First-principles data

At the ωB97M-V//ωB97X-D3(BJ) level, gaseous Rh(OAc) (name: (acetato)rhodium) shows a change in the cation's energy on relaxing from the neutral's geometry of -0.69 eV. At the ωB97M-V//ωB97X-D3(BJ) level, gaseous c-C5H10 (name: cyclopentane) shows a change in the cation's energy on relaxing from the neutral's geometry of -0.86 eV. At the ωB97M-V//ωB97X-D3(BJ) level, gaseous TaH2F2 (name: difluorodihydridotantalum) shows a change in the cation's energy on relaxing from the neutral's geometry of -0.36 eV. At the ωB97M-V//ωB97X-D3(BJ) level, gaseous GeCl2Br (name: bromodichlorogermyl radical) shows a change in the cation's energy on relaxing from the neutral's geometry of -1.12 eV and a change in the anion's energy on relaxing from the neutral's geometry of -0.91 eV.